Calculated properties

According to r²SCAN, monoclinic NbWTi2C4 (niobium tungsten titanium carbide) in C2/m, No. 12 has a volume of 10.5 Å³ per atom.
At the PBEsol level, monoclinic Cd4SnSTe2Se2 in C2/m, No. 12 shows a volume of 24.2 Å³ per atom.